Calculated properties

PBEsol+D3(BJ) predicts that CsAgBr2I (I4/mmm) (remark: doubtful) has a formation energy from the elements of -1.15 eV per atom.
DFT (LDA) predicts that OsPd8 (I4/mmm) (remark: doubtful) has a volume per atom of 14.1 Å³ per atom.
revTPSS gives TiMo3 (Fm-3m) (at 5 GPa) a volume per atom of 15.1 Å³ per atom.
HLE16 gives pyrochlore Bi2Sn2O7 (Fd-3m) (-1% biaxial strain in the (110) plane) (remark: doubtful) a hole effective mass mh* harmonically averaged over directions of 4.323 m0.